When Tl4Au4Se2TeS (space group Imm2, orthorhombic) is calculated with HSE06 hybrid DFT, the volume is 31.1 Å³ per atom.
When PtSe (space group P42/mmc) is calculated with vdW-DF3-opt1, the density of states within about 0.2 eV of the Fermi level is 0.175 states/eV per atom and the mean Fermi velocity is 2.262 10⁵ m/s.
We ran GGA-PBEsol on K2TeBr4I2 (space group I4/m, tetragonal) ((001) in-plane biaxial strain of +1.5%) and found that its energy relative to the unstrained cell is 0.601 meV/atom and its mean in-plane stress, positive in tension is 0.170 GPa.
When V3CuAg (space group Cmcm, orthorhombic) is calculated with GGA-PBEsol, the bulk modulus is 174 GPa.
We ran rVV10 on GeSbSe3 (space group R-3) and found that its lowest optical phonon at the zone centre (negative if imaginary) is 34.53 cm⁻¹.
We ran GGA-PBEsol on In2GaAlSe4 (space group C2, monoclinic) and found that its static permittivity is 26.5.
When ScPt2In (space group P4/mmm, tetragonal) is calculated with HSE06 hybrid DFT, the elastic constant C33 is 251.4 GPa, the elastic constant C44 is 63.75 GPa and the Poisson's ratio (Hill average) is 0.340.
We ran SCAN on Ga2Al3Sb3As2 (space group Imm2, orthorhombic) (remark: doubtful: it includes the strain energy of another functional's geometry) and found that its energy of formation is -0.30 eV per atom.
When cobalt diboride (space group P6_3/mmc, hexagonal) is calculated with GGA-PBEsol (remark: without LO-TO splitting), the top optical phonon is 706 cm⁻¹.
We ran rVV10 on SnZrSe3Te (space group P3m1) and found that its elastic constant C33 is 38.29 GPa, its elastic constant C44 is 8.79 GPa and its Poisson's ratio (Hill average) is 0.280.
When Rh2CuGe (space group Fm-3m, cubic) is calculated with PBEsol+DMFT, the largest lasting moment of a d shell in the paramagnet is 0.053 μB, the largest instantaneous moment of a d shell is 1.164 μB and the mass enhancement of the quasiparticles is 1.129.
We ran GGA-PBEsol on CsHO (space group Cmc2_1, orthorhombic) and found that its volume is 17.5 Å³ per atom.
When Cs4TlCl5 (space group I4) is calculated with r2SCAN meta-GGA, the static permittivity is 8.1.
We ran DFT-LDA on Hf2Nb5 (space group R-3m, rhombohedral) and found that its volume is 17.9 Å³ per atom.
We ran GGA-PBEsol on BeCdSnSiP4 (space group I-4, tetragonal) and found that its hole mass (harmonic mean over directions) is 0.235 m_e, its shear modulus (Hill average) is 42.74 GPa, its Young's modulus (Hill average) is 108.6 GPa, its elastic constant C11 is 116.2 GPa, its elastic constant C12 is 57.86 GPa and its elastic constant C13 is 59.64 GPa.
When Ta3In (space group P4/mmm, tetragonal) is calculated with mBEEF, the density of states within about 0.2 eV of the Fermi level is 0.525 states/eV per atom and the mean Fermi velocity is 3.735 10⁵ m/s.
We ran DFT-LDA on Ga4InAs5 (space group I-4m2, tetragonal) and found that its lowest optical phonon at the zone centre (negative if imaginary) is 48.40 cm⁻¹.
When Ti2HfGa5 (space group I4mm, tetragonal) is calculated with PET-OMat-S (machine-learned potential) (remark: doubtful: the cell is unstable against strain in DFT), the bulk modulus is 104 GPa.
We ran HSE06 hybrid DFT on BaP3 (space group P2_1/c, monoclinic) and found that its volume is 25.2 Å³ per atom.
When FeNi7 (space group Fm-3m, cubic) is calculated with MEAM (force field), the volume is 11.1 Å³ per atom.
When Mg5S4Se (space group I4/mmm, tetragonal) is calculated with PET-OMAD-S (machine-learned potential), the elastic constant C44 is 48.98 GPa, the Poisson's ratio (Hill average) is 0.216, the longitudinal speed of sound in a polycrystal is 6.707 km/s, the transverse speed of sound in a polycrystal is 4.038 km/s and the elastic Debye temperature is 507.5 K.
We ran HISS+SOC on NbRuCu2 (space group P4/mmm) (on the lattice of NbRuIr2) and found that its calculated band gap is 0.00 eV.
When CdHg3SSeTe2 (space group Cm, monoclinic) is calculated with HSE06 hybrid DFT, the energy of formation is -0.36 eV per atom.
When Ga5PAs4 (space group I-4m2, tetragonal) ((001) in-plane biaxial strain of +0.8%) is calculated with HSE06 hybrid DFT, the lowest optical phonon at the zone centre (negative if imaginary) is 65.60 cm⁻¹.